Computed values

- Ir/Ir(111), single adatom at a B-type step with alternating Ir and Si edge atoms: transition-state theory on PBEsol with r2SCAN+rVV10's prefactor (remark: the same calculation in r2SCAN+rVV10 missed its lab check on barriers; the adatom is metastable, as it's lower once it enters or rearranges the surface; the added element's arrangement is assumed) hop frequency per pathway for crossing the descending step at 25 °C 20 s⁻¹, hop frequency per pathway for crossing the descending step at 100 °C 3300 s⁻¹, hop frequency per pathway for crossing the descending step at 250 °C 1.1e+06 s⁻¹, hop frequency per pathway for crossing the descending step at 400 °C 2.9e+07 s⁻¹
- a-Si3N4 with 4.3 NH2/nm² and 4.3 NH/nm², reaction N-H* + HfCp2Cl2 → N-Hf(C5H5)2Cl* + HCl (HfCp2Cl2 = dichlorobis(cyclopentadienyl)hafnium) at a full inhibitor layer of acetic acid (bound by AcOH + NH2* → C2H3O2* + NH3; 4.3 per nm²), less one molecule per cell,, 1.16 nm² cell, gas at 10 Pa: transition-state theory on rev-vdW-DF2//r2SCAN+rVV10 (remark: not checked against measurements; a spectator ligand has slipped on or left its metal; its edge-sharing tetrahedra may be unusually reactive; one patch of a glass that a learned potential made; the slab has a lower form; with estimated vibrations) log10 of net reaction events per site per second at 150 °C, disregarding competing reactions -28.2, log10 of net reaction events per site per second at 250 °C, disregarding competing reactions -23.3, log10 of net reaction events per site per second at 350 °C, disregarding competing reactions -19.9
- beta-Ga2O3, point defect V(Ga), on the Ga site with 4 O neighbours at a mean 1.84 Å, net spin 1 μB at charge -2 and 0 μB at charge -3, in a metastable form at charge -2: HSE06 (remark: one charge is never the lowest (negative U); the carrier changes its orbital on the way; such barriers missed their lab check, and real ones can be far lower) classical electron capture barrier at charge -2 from the configuration coordinate diagram 0.11 eV, Marcus barrier height for electron trapping at the defect with charge -2 0.30 eV
- ZnF2(110), reaction Zn* + 2 F* + 2 HNMe2(g) → Zn vacancy + Zn(NMe2)2(g) + 2 HF(g) at a top Zn atom (originally bonded to 5 F), 1.65 nm² cell: RPBE//r2SCAN+rVV10 (remark: r2SCAN+rVV10 missed its lab check on which materials etch) ΔE_overall per atom removed 3.19 eV
- c-BP, point defect Mo(B), charge +1, 2 unpaired electrons, no free-carrier scattering, 1e20 defects/cm³: PBEsol (partly with r2SCAN force constants) + T-matrix and Boltzmann transport (remark: the same calculation in r2SCAN missed its lab check on dopants that give free carriers; leaves out scattering by the defect's spin or reorientation; from a small supercell, whose images affect the defect strongly) average phonon-defect relaxation rate 1/τ at 1.5 THz, force-constant change only 0.22 ns⁻¹, average phonon-defect relaxation rate 1/τ at 2 THz, force-constant change only 0.76 ns⁻¹, average phonon-defect relaxation rate 1/τ at 3 THz, force-constant change only 5.0 ns⁻¹, average phonon-defect relaxation rate 1/τ at 4 THz, force-constant change only 38 ns⁻¹, average phonon-defect relaxation rate 1/τ at 6 THz, force-constant change only 160 ns⁻¹, average phonon-defect relaxation rate 1/τ at 8 THz, force-constant change only 160 ns⁻¹
- near-interface O dangling bond back-bonded to two Al for amorphous Al2O3 on monolayer MoS2, 1.2 Å into the amorphous Al2O3 from interface 1: HSE06+D3(BJ) (remark: one site in one model; a metastable level; this method missed its lab check) ε(0/-1) − E_VBM (monolayer MoS2) 0.31 eV
- α-Al2O3 (space group R-3c), interstitial H next to interstitial H, charge -1, spin 1/2, about C1 symmetry, nucleus: H with 2 Al at 1.91 to 1.94 Å and 6 O at 2.01 to 2.05 Å, part of the defect and with the most spin: PBEsol on HSE06 geometries (remark: this charge is never the stable one) ¹H Fermi contact coupling 1270 MHz, T(¹H) (A∥ = A_iso + 2T) 8.19 MHz, N↑ − N↓ in the atom's Voronoi cell 0.607 electrons
- RhSi(110) slab (space group Pnma), outer planes as cut: Si/Si/Rh/Rh at depths of 0.0/0.4/0.8/0.9 Å, axes: 5.6 × 3.1 × 6.4 Å: optB88-vdW//rev-vdW-DF2 (remark: not checked against measurements) work function 4.80 eV